Relaxed structures from a DFT study of these cases:
- bulk polar (Pca21) ZrO2; stress-free
- bulk hcp Ru; stress-free
- a shorted capacitor of polar (Pca21) ZrO2 (111) between Ru(0001) electrodes; 6 cation planes thick, hcp Ru strained to fit the film, abrupt single-domain model

They can include metastable forms, forms that only their symmetry keeps from distorting, and reference structures, such as a clean host or a free molecule. Many lattices were held, and may come from another functional. Learned potentials proposed many of the starting structures, and made any amorphous part.

A periodic stack of film and electrode (50 O, 42 Ru and 24 Zr atoms), relaxed in r2SCAN+rVV10 with its third lattice vector free:
116
Lattice="-3.5037 6.2559 0 -7.3049 0 0 2.6938 1.5601 31.1353" pbc="T T T"
Zr -8.984 3.232 0.147
O -3.537 1.996 0.467
O -6.939 2.929 0.949
O -9.065 5.416 0.937
O -0.65 0.42 1.71
O -4.592 3.799 1.893
O -6.841 6.251 2.071
O -1.847 3.213 2.26
O -5.502 1.174 2.779
Zr -3.562 2.055 2.777
Zr -7.312 2.106 2.911
Zr -8.704 5.297 3.009
Zr -5.179 5.361 3.1
O -6.969 4.12 3.496
O -1.751 1.215 3.829
O -3.215 5.115 3.885
O -4.126 2.571 4.64
O -8.085 5.886 4.943
O -6.861 2.123 5.077
O -5.353 5.347 5.234
O -1.706 3.311 5.691
Zr -7.041 4.16 5.77
Zr -1.402 1.17 5.949
Zr -3.515 4.235 5.874
Zr -5.179 1.243 6.054
O -3.167 6.245 6.454
O -3.212 1.017 6.849
O -5.234 3.341 6.794
O -7.633 4.695 7.618
O -0.776 1.768 7.89
O -3.057 4.246 8.033
O -5.353 1.221 8.189
O -5.208 5.44 8.634
Zr -3.244 6.288 8.72
Zr -7.02 6.36 8.832
Zr -4.891 3.296 8.914
Zr -1.379 3.375 9.019
O -3.154 2.117 9.423
O -6.711 3.179 9.804
O -8.746 5.465 9.757
O -0.341 0.562 10.571
O -4.276 3.911 10.853
O -6.547 6.342 10.985
O -1.548 3.358 11.161
O -5.176 1.319 11.457
Zr -7.002 2.221 11.739
Zr -3.247 2.151 11.677
Zr -8.387 5.442 11.882
Zr -4.899 5.489 11.995
O -6.667 4.257 12.458
O -1.45 1.333 12.718
O -2.92 5.355 12.787
O -3.872 2.753 13.501
O -6.433 2.067 13.736
O -7.767 6.183 13.774
O -5.061 5.475 14.153
O -1.34 3.548 14.34
Zr -6.745 4.294 14.676
Zr -3.148 4.385 14.667
Zr -0.972 1.336 14.767
Zr -4.865 1.446 15
O -2.985 6.271 15.6
O -2.731 1.537 15.725
O -4.665 3.495 15.758
O 0.376 2.536 15.943
O -7.674 5.38 16.305
Ru -3.601 6.059 17.743
Ru -2.284 1.579 17.771
Ru -4.323 3.386 17.788
Ru 0.397 2.473 17.887
Ru -1.553 4.303 17.854
Ru -6.348 5.157 17.901
Ru -8.337 6.878 17.879
Ru -3.773 1.874 19.821
Ru -1.169 2.748 19.845
Ru -3.189 4.54 19.805
Ru -5.206 6.346 19.818
Ru -2.615 7.206 19.847
Ru -5.799 3.644 19.861
Ru -7.86 5.42 19.933
Ru -4.242 3.355 21.938
Ru -3.681 6.03 21.949
Ru -8.347 6.95 21.948
Ru -2.213 1.564 21.955
Ru 0.412 2.452 21.952
Ru -1.652 4.236 21.954
Ru -6.279 5.148 21.951
Ru -3.781 1.84 24.082
Ru -1.131 2.741 24.071
Ru -5.834 3.637 24.08
Ru -3.194 4.528 24.074
Ru -0.555 5.432 24.093
Ru -5.238 6.302 24.093
Ru -2.594 7.216 24.098
Ru -2.194 1.561 26.156
Ru 0.41 2.442 26.219
Ru -4.269 3.35 26.155
Ru -1.626 4.241 26.153
Ru -6.326 5.116 26.206
Ru -3.649 6.019 26.185
Ru -1.046 6.925 26.236
Ru -3.157 4.53 28.143
Ru -3.664 1.942 28.185
Ru -1.144 2.721 28.18
Ru -5.803 3.575 28.214
Ru -5.206 6.281 28.153
Ru -0.606 5.418 28.269
Ru -2.672 7.174 28.305
O -5.172 6.054 30.113
O 1.632 3.188 30.239
O -2.937 2.612 30.269
O -0.617 5.763 30.362
O -2.805 6.922 30.649
Zr -2.514 4.75 31.041
Zr -0.841 7.775 31.006
Zr -4.676 7.787 31.103

A periodic stack of film and electrode (50 O, 42 Ru and 24 Zr atoms), relaxed in r2SCAN+rVV10 with its third lattice vector free:
116
Lattice="-3.5037 6.2559 0 -7.3049 0 0 2.2668 -1.8898 31.2103" pbc="T T T"
Zr -5.227 3.214 0.04
Zr -9.025 3.251 0.032
O -3.437 2.061 0.568
O -9.059 5.306 0.829
O -7.126 3.096 0.901
O -0.666 0.444 1.693
O -4.706 3.747 2.015
O -3.442 0.058 2.133
O -1.925 3.265 2.266
O -5.588 1.204 2.769
Zr -3.583 2.079 2.792
Zr -7.372 2.175 2.859
Zr -8.785 5.325 2.944
Zr -5.253 5.413 3.062
O -7.057 4.172 3.499
O -1.769 1.265 3.82
O -3.288 5.137 3.882
O -4.164 2.567 4.685
O -8.201 5.896 4.957
O -6.927 2.181 5.08
O -5.435 5.394 5.2
O -1.778 3.339 5.737
Zr -7.116 4.209 5.74
Zr -3.581 4.283 5.836
Zr -1.473 1.214 5.924
Zr -5.247 1.281 6.023
O -7.069 0.04 6.463
O -5.297 3.407 6.787
O -3.277 1.015 6.856
O -7.681 4.704 7.644
O -0.876 1.79 7.92
O -3.124 4.301 8.039
O -5.433 1.265 8.17
Zr 0.186 0.078 8.706
O -5.281 5.481 8.666
Zr -3.585 0.149 8.805
Zr -4.978 3.35 8.878
Zr -8.748 3.42 8.991
O -3.26 2.164 9.427
O -6.775 3.162 9.832
O -8.813 5.533 9.765
O -0.404 0.594 10.601
O -4.344 3.967 10.83
O -3.124 0.14 11.001
O -1.618 3.407 11.152
O -5.28 1.339 11.639
Zr -3.317 2.206 11.634
Zr -7.1 2.261 11.757
Zr -8.461 5.463 11.859
Zr -4.933 5.528 11.985
O -6.712 4.278 12.427
O -1.554 1.405 12.729
O -2.964 5.388 12.822
O -3.997 2.881 13.409
O -4.257 -0.166 13.812
O -6.692 2.242 13.932
O -1.601 -0.681 14.201
O -8.738 3.58 14.514
Zr -6.82 4.32 14.63
Zr -3.312 4.346 14.735
Zr -1.133 1.346 14.804
Zr -4.973 1.404 14.836
O -6.642 0.163 15.423
O -3.033 1.694 15.51
O -5.103 3.45 15.564
Ru -6.034 0.418 17.482
Ru -3.208 1.392 17.531
Ru -1.251 -0.404 17.612
Ru -0.665 2.338 17.592
Ru -5.342 3.245 17.577
Ru -2.652 4.082 17.638
Ru -7.412 4.956 17.569
Ru -5.43 -0.992 19.624
Ru -2.817 -0.122 19.606
Ru -0.174 0.796 19.606
Ru -4.865 1.669 19.553
Ru -2.215 2.555 19.633
Ru -6.908 3.485 19.627
Ru -4.256 4.359 19.628
Ru -3.872 -1.291 21.726
Ru -1.256 -0.4 21.709
Ru -5.911 0.507 21.695
Ru -3.311 1.38 21.686
Ru -0.654 2.284 21.715
Ru -5.339 3.156 21.704
Ru -2.703 4.061 21.714
Ru -5.441 -1.017 23.83
Ru -2.827 -0.111 23.834
Ru -0.155 0.787 23.816
Ru -2.221 2.561 23.845
Ru -6.904 3.458 23.848
Ru -4.256 4.336 23.825
Ru -4.844 1.663 23.854
Ru -1.263 -0.404 25.875
Ru -5.895 0.49 25.944
Ru -5.354 3.141 25.93
Ru -3.907 -1.301 25.978
Ru -3.303 1.391 25.966
Ru -0.673 2.277 25.961
Ru -2.665 4.035 25.964
Ru -4.274 4.409 27.842
Ru -0.163 0.72 27.903
Ru -5.505 -1.001 28.046
Ru -2.769 -0.21 27.98
Ru -5.005 1.743 28.034
Ru -6.878 3.428 27.977
Ru -2.076 2.655 28.099
O -3.334 1.416 29.078
O -1.279 -0.666 29.376
O -5.862 2.708 29.764
O 1.282 -0.292 30.065
O -1.198 2.357 30.348
O -3.449 -0.663 30.817
O -3.382 3.45 31.043
Zr -1.326 4.359 31.03
Zr -1.649 -1.825 31.155
